α-PbO2-type GeO₂ / DFT-r2SCAN / hole mass in the heaviest direction: 12.69 mₑ / holes' distance to the next band at their edge: 0.15 eV / electrons' least distance to the next band, among the states near their edge: 3.84 eV / holes' least distance to the next band, among the states near their edge: 0.02 eV
Si₄CH₃Cl [P3] / HSE06+D3 / volume: 15.4 Å³ per atom
PbBi₂O₄ [C2/c] / DFT-PBE / volume: 20.6 Å³ per atom
Ca₂Pd₃PtAs₃ [Imm2] / PBEsol, Reuss's bound at 300 K / Reuss bulk modulus at 300 K by PBEsol: 102 GPa
Ca2Sn [Pnma] / DFT-HSE06 / calculated band gap: 0.39 eV [observed: band gap = 0.9 eV (298 K, from conductivity slope or optical absorption edge, not stated which)]
SnCl₄ [P-43m] / rev-vdW-DF2 / formation energy: -1.05 eV per atom
CaScSbTe [P4/mmm] / r2SCAN+rVV10 / density: 4.92 g/cm³ / energy above competing phases: 132 meV/atom / cohesive energy: 4.33 eV/atom / states at Fermi level: 0.04 per eV per atom
double perovskite Ba₂MgTeO₆ / DFT-r2SCAN / mean electron effective mass: 0.38 electron masses
SiAsH [P2₁/m] / HSE06+D3 / volume: 17.6 Å³ per atom
In₃P₄H₃ [P6₃mc] / DFT-HSE06 / net magnetic moment: 0.00 μB per atom
2H-YCuO₂ [P6₃/mmc] / DFT-HSE06 / static dielectric constant: 9.7
LiYS₂ [R-3m] / DFT-HSE06 / net magnetic moment: 0.00 μB per atom
ordered Rb₀.₅Na₀.₅TaO₃ [C2/m] / DFT-r2SCAN / net magnetic moment: 0.00 μB per atom
CaPd₃ [Pm-3m] / DFT-r2SCAN / spin polarisation of the current, negative for the minority spin: 0.0 % / lowest plasma frequency of any direction: 4.48 eV / highest plasma frequency of any direction: 4.48 eV / resistivity times mean free path: 13.4 10⁻¹⁶ Ω m² / resistivity times mean free path, along the best axis: 13.4 10⁻¹⁶ Ω m² / resistivity times mean free path, along the worst axis: 13.4 10⁻¹⁶ Ω m²
Ca(ClO₂)₂ [C2] / DFT-r2SCAN / calculated band gap: 1.88 eV
BaHSBr [P6₃mc] / the Bethe-Salpeter equation (on r2SCAN's bands) / total oscillator strength of the first bright exciton: 0.22 per nm³ / height of the lowest singlet exciton above the lowest triplet: 465.5 meV / best-polarised oscillator strength of the first bright exciton: 0.3 per nm³ / binding energy of the lowest singlet exciton by the Bethe-Salpeter equation: 1.316 eV / height of the first bright exciton above the lowest singlet: 683 meV